First-principles data

NbLuO3 in Pnma by r2SCAN => computed energy gap 1.67 eV
Sc3Y6C2N6 in P-31m by r2SCAN+rVV10 => computed energy gap 0.00 eV
Mg2Be2ON2 in R-3m by G0W0 from r2SCAN => computed smallest direct gap from G0W0 with spin-orbit coupling 6.51 eV, computed Eg,dir − Eg (G0W0+SOC) 0.02 eV
In5CuSr in P4mm, treated as non-magnetic by r2SCAN => formation energy per atom -0.29 eV per atom
Cu2NiMn3 in P42/mmc by r2SCAN => density 7.76 g/cm3, energy relative to competing phases 62 meV atom⁻¹, E_coh 3.78 eV per atom, DOS at the Fermi level 0.54 per eV per atom
ScB3O6 in P63/mmc by r2SCAN+U => cell volume per atom 13.7 Å³ per atom
CrSbO4 in Pna21 by r2SCAN+U => largest altermagnetic splitting between spin-up and spin-down bands 0.14 eV, mean altermagnetic spin-splitting energy ⟨ΔE⟩ 0.020 eV, altermagnetic (AM) stabilisation energy ΔE = min(E_non-AM) − min(EAM) 0.3 meV per magnetic atom
Co4Fe3Lu2B3 in P6/mmm, (10-13) face by r2SCAN => surface energy 2.52 J m⁻²
V2MgCuO6 in Pca21 by r2SCAN+U (remark: the magnetic order is undecided) => maximum on-site magnetic moment 0.80 Bohr magnetons, μ_0M_s 0.10 T, ferromagnetic stabilization energy relative to the lowest competing magnetic order 1 meV per magnetic atom
VSc3O6 in R-3 by r2SCAN+U => computed smallest direct band-gap energy Eg,dir 1.41 eV
Nb2O3 in R-3 by r2SCAN => density 5.69 g/cm3, energy relative to competing phases -24 meV atom⁻¹, E_coh 6.86 eV per atom
Ti5Si4 in Pnma by r2SCAN => cell volume per atom 15.1 Å³ per atom
Cd3Cs2S6 in C2/c, (110) face by r2SCAN+rVV10 => ionization potential 4.67 eV
AuBO2 in P21/c by r2SCAN => density 7.18 g/cm3, energy relative to competing phases 125 meV atom⁻¹, E_coh 5.32 eV per atom
AuBO3 in P21/c, treated as non-magnetic by r2SCAN => cell volume per atom 12.7 Å³ per atom
TcOs2Sb6 in Pnnm by r2SCAN (remark: the magnetic order is undecided) => net magnetization 0.11 μB per atom
Cr2VCAs in Cmcm by r2SCAN => formation energy per atom -0.26 eV per atom
TaGaCo2S6 in I-4m2 by r2SCAN+rVV10 => computed energy gap 0.00 eV
Cd2Ti in P6/mmm by optB86b-vdW => density 7.89 g/cm3, energy relative to competing phases 119 meV atom⁻¹, DOS at the Fermi level 1.08 per eV per atom
ReIr in Pmma, (011) surface by r2SCAN => surface energy 3.45 J m⁻²
MgSc2SiSe6 in P-1 by r2SCAN+rVV10 => net magnetization 0.00 μB per atom
CaSn4 in P-3m1 by r2SCAN => net magnetization 0.00 μB per atom
NbAu2BaS4 in P-1 by r2SCAN => formation energy per atom -1.04 eV per atom
Ge3SiTe5 in P-3 by r2SCAN+rVV10 => cell volume per atom 28.7 Å³ per atom
NiLu2O5 in P-1 by r2SCAN+U => formation energy per atom -2.62 eV per atom
InGa3O6 in P63/mcm by r2SCAN => net magnetization 0.00 μB per atom
Sn5Mn8Ti7 in P4/m by r2SCAN => net magnetization 0.98 μB per atom
HfB12 in Fm-3m by G0W0 from HSE06 with spin-orbit coupling => signed inversion gap at the G0W0 level (negative when bands are inverted) -0.53 eV, classification margin from one-shot GW 0.53 eV
TiScCN in P4/mmm by r2SCAN => net magnetization 0.00 μB per atom
Nd4Ru2O9 in P-4 by r2SCAN (remark: 4f moments left out) => maximum on-site magnetic moment 1.60 Bohr magnetons, μ_0M_s 0.00 T, ferromagnetic stabilization energy relative to the lowest competing magnetic order -79 meV per magnetic atom
Mg11Ni2Mn7Ge10O40 in R-3m by LDA+U, by the generalised Bloch theorem => spin-spiral wavelength λ (generalised Bloch theorem) 9 angstrom
PdCoGe in Cmcm, treated as non-magnetic by r2SCAN => cell volume per atom 13.3 Å³ per atom